Calculated properties

DFT-r2SCAN run on monoclinic Mo1 Nb1 Si4 (C2/m), under an applied pressure of 1.5 GPa finished: mean density of states in a window of roughly ±0.2 eV centred on EF = 0.264 states/eV per atom
DFT-PBEsol run on Mn3BiI3 (Pm) (remark: not the ground state) finished: mean density of states in a window of roughly ±0.2 eV centred on EF = 0.902 states/eV per atom, spin polarisation in the vicinity of the Fermi level = -91.65 %, maximum site-projected spin moment = 4.236 μ_B
TM run on trigonal Al4 N3 Sb1 (P3m1), under an applied pressure of 3 GPa finished: mean density of states in a window of roughly ±0.2 eV centred on EF = 0.158 states/eV per atom
DFT-PBEsol run on tetragonal Rh1 Ti2 (I4/mmm), -1% strain applied along the [001] axis finished: mean density of states in a window of roughly ±0.2 eV centred on EF = 0.489 states/eV per atom, average vF = 3.993 10⁵ m/s, elastic strain energy = 0.887 meV per atom, σ (uniaxial, tension positive) = -1.860 GPa
optPBE-vdW run on hexagonal Au1 Ca1 Si1 (P-6m2), at the lattice parameters of SrAuSi finished: mean density of states in a window of roughly ±0.2 eV centred on EF = 0.480 states/eV per atom, average vF = 6.294 10⁵ m/s
DFT-r2SCAN run on Mn2OsSi (Pmmm), -1.2% biaxial strain in the (100) plane (remark: doubtful) finished: mean density of states in a window of roughly ±0.2 eV centred on EF = 0.420 states/eV per atom, average vF = 2.960 10⁵ m/s, spin polarisation in the vicinity of the Fermi level = 98.97 %, maximum site-projected spin moment = 3.310 μ_B, elastic strain energy = 4.414 meV per atom, mean biaxial stress (tension positive) = -4.649 GPa
DFT-r2SCAN run on tetragonal Ca1 Cu2 Ga1 Si1 (I4mm), at the lattice parameters of CaRh2GaSi finished: mean density of states in a window of roughly ±0.2 eV centred on EF = 0.398 states/eV per atom, intraband plasma frequency ωp (isotropic average) = 6.104 eV, Drude ħω_p (ab-plane component) = 5.637 eV, Drude plasma energy ħω_p along the c axis = 6.942 eV, ρ0λ averaged over transport directions = 10.96 10⁻¹⁶ Ω m², ab-plane ρ × λ = 11.63 10⁻¹⁶ Ω m²
DFT (LDA) run on hexagonal Hf2 N1 Pd1 (P6_3/mmc) finished: mean density of states in a window of roughly ±0.2 eV centred on EF = 0.689 states/eV per atom
HISS run on orthorhombic Ag2 Ca1 (Imma), biaxial ε∥ = +3%, (010) plane finished: mean density of states in a window of roughly ±0.2 eV centred on EF = 0.331 states/eV per atom, elastic strain energy = 14.02 meV per atom, mean biaxial stress (tension positive) = 2.842 GPa
DFT-HSE06 run on cubic Ba1 Pd1 Y3 (Pm-3m) finished: mean density of states in a window of roughly ±0.2 eV centred on EF = 0.909 states/eV per atom
r2SCAN+SOC run on TiPSe (Immm) finished: mean density of states in a window of roughly ±0.2 eV centred on EF = 0.169 states/eV per atom
DFT-PBEsol run on Cu3Ni (Pm-3m), on the lattice of Cu3Al finished: mean density of states in a window of roughly ±0.2 eV centred on EF = 0.626 states/eV per atom, average vF = 3.822 10⁵ m/s, maximum site-projected spin moment = 0.000 μ_B
rev-vdW-DF2 run on cubic Hf3 Zr1 (Pm-3m) finished: mean density of states in a window of roughly ±0.2 eV centred on EF = 1.431 states/eV per atom, average vF = 4.085 10⁵ m/s
DFT-PBEsol run on PtGe2 (Pnnm) finished: mean density of states in a window of roughly ±0.2 eV centred on EF = 0.351 states/eV per atom, intraband plasma frequency ωp (isotropic average) = 4.320 eV, ρ0λ averaged over transport directions = 17.12 10⁻¹⁶ Ω m²
DFT-HSE06 run on trigonal C1 Ge3 Sn2 (P3m1), +2.4% biaxial (10-10) strain at constant perpendicular cell length finished: mean density of states in a window of roughly ±0.2 eV centred on EF = 0.101 states/eV per atom, elastic strain energy = 14.40 meV per atom, mean biaxial stress (tension positive) = 4.015 GPa
DFT (LDA) run on Zr2MoAu (Fm-3m), on the lattice of Ti2MoAu finished: mean density of states in a window of roughly ±0.2 eV centred on EF = 0.650 states/eV per atom, average vF = 4.767 10⁵ m/s
DFT-r2SCAN run on hexagonal Pt1 Sn1 Y1 (P6_3mc) finished: mean density of states in a window of roughly ±0.2 eV centred on EF = 0.571 states/eV per atom
SG4 run on orthorhombic Ta2 Ti3 Zn1 (Cmmm) (remark: doubtful: the cells may differ in a second way, such as a distortion that only some of them made, so their differences needn't come from the stated change) finished: mean density of states in a window of roughly ±0.2 eV centred on EF = 1.223 states/eV per atom
DFT-HSE06 run on monoclinic C2 Hf1 Ti3 (Pm) finished: mean density of states in a window of roughly ±0.2 eV centred on EF = 0.494 states/eV per atom
DFT-PBEsol run on orthorhombic Au1 Cu1 Pd2 V6 (Amm2), -3% strain applied along the [001] axis finished: mean density of states in a window of roughly ±0.2 eV centred on EF = 0.858 states/eV per atom, elastic strain energy = 3.043 meV per atom, σ (uniaxial, tension positive) = -2.763 GPa
DFT-PBEsol run on hexagonal Cu2 Hf1 (P6/mmm) finished: mean density of states in a window of roughly ±0.2 eV centred on EF = 0.478 states/eV per atom, average vF = 4.549 10⁵ m/s, intraband plasma frequency ωp (isotropic average) = 4.555 eV, Drude ħω_p (ab-plane component) = 4.318 eV, Drude plasma energy ħω_p along the c axis = 4.995 eV, ρ0λ averaged over transport directions = 13.23 10⁻¹⁶ Ω m²
DFT-HSE06 run on orthorhombic Al1 Ga1 In1 Zr1 (Pmmm) finished: mean density of states in a window of roughly ±0.2 eV centred on EF = 0.436 states/eV per atom, average vF = 6.869 10⁵ m/s
r2SCAN+rVV10 run on WC-type MoP finished: mean density of states in a window of roughly ±0.2 eV centred on EF = 0.370 states/eV per atom, average vF = 6.448 10⁵ m/s, intraband plasma frequency ωp (isotropic average) = 5.522 eV, Drude ħω_p (ab-plane component) = 5.191 eV, Drude plasma energy ħω_p along the c axis = 6.130 eV, ρ0λ averaged over transport directions = 11.48 10⁻¹⁶ Ω m²
optPBE-vdW run on Ta6MoRh (Cmmm) finished: mean density of states in a window of roughly ±0.2 eV centred on EF = 0.716 states/eV per atom